DFT results

C1 W1 in P6̄m2, #187, gold diffusion by exchange with a vacancy, on C's site, paired with a vacancy of C | PBEsol on r²SCAN geometries (remark: not checked against measurements; an upper bound; activation energies built on it missed their lab check) | Em in the (001) plane 3.85 eV | upper limit on the migration energy for diffusion in all three dimensions 4.98 eV | E_saddle,max (solute hops) − E_min (solute–vacancy pair) 1.99 eV
pristine monoclinic WO₃(001) slab after adding 3.7 HF per nm² as adsorbate, 1.08 nm² cell | r²SCAN+rVV10 | number of back bonds broken in the simulation cell 0
a-InGaZnO (In:Ga:Zn = 3:1:1), 14 Ga atoms, defect-free, quenched sample 8 | HSE06 on r²SCAN geometries (remark: such values missed their lab check; a learned potential made the glass) | mean absolute ⁷¹Ga quadrupolar coupling constant C_Q over all sites 16.0 MHz | mean gallium-71 quadrupolar coupling magnitude C_Q for the 8 atoms with 4 oxygen nearest neighbours 14.9 MHz | mean gallium-71 quadrupolar coupling magnitude C_Q for the 5 atoms with 5 oxygen nearest neighbours 17.4 MHz
m-HfO₂, tungsten–hydrogen complex (W(Hf)–Hᵢ), charge 0, C1 symmetry, local vibrational mode: the highest of 3, mainly a stretch of W-H | HSE06 at r²SCAN's lattice | ω_harm 2181 1/cm
reaction Rh(CH2CHCH2)(CO)2* → Rh(CH2CHCH2)(CO)* + CO* on Si-terminated MnP-type RhSi(011) (axes b < a < c) precovered with 7.6 I per nm², 1.58 nm² cell | r²SCAN+rVV10//rev-vdW-DF2 (remark: the same calculation in rev-vdW-DF2 missed its lab check on clean surfaces' barriers; an adsorbed state may be short-lived) | barrier height from the adsorbed reactant to the transition state 1.19 eV
amorphous In-Ga mixed oxide with a molar In-to-Ga ratio of 1:2, O atom (neighbours Ga at 1.85 Å (which has 4 O), Ga at 1.87 Å (4 O), In at 2.28 Å (6 O); 2.34 Å from the defect) at an O vacancy holding one H (charge +1; as H on metal; the missing O was bonded to 1 In and 2 Ga; nearest metals Ga at 1.9 Å, In at 2.3 Å, Ga at 2.5 Å, Ga at 2.8 Å and Ga at 3.5 Å) | HSE06 on r²SCAN geometries (remark: such values missed their lab check; a learned potential made the glass) | ¹⁷O quadrupole coupling constant (C_Q) 5.84 MHz | asymmetry ηQ of the quadrupole coupling tensor 0.72
elementary step CH₃NCH₂* + * → CH₃NCH* + H* on NiAl(100) with Al termination | rev-vdW-DF2 | TS C···H distance (bond cleavage) 1.56 angstrom | magnitude of the TS imaginary frequency with the slab atoms held fixed 726 1/cm | transition-state net Bader charge of the adsorbate -1.57 e | ΔZPE‡ (forward) -0.16 eV
a-InGaZnO (In:Ga:Zn = 2:1:2), O atom (bonded to 2 In and 1 Ga; 3.26 Å from the defect) at interstitial H (charge -1; as a hydroxyl; nearest metals In at 2.6 Å, In at 2.7 Å, Ga at 2.7 Å, In at 2.8 Å and In at 3.0 Å) | HSE06 on r²SCAN geometries (remark: such values missed their lab check; a learned potential made the glass; it may ionize in a larger cell; metals trap two of the electrons, and in HSE06 such forms are almost never as stable as charge +1; includes a lasting rearrangement of the glass) | ¹⁷O quadrupole coupling constant (C_Q) 4.76 MHz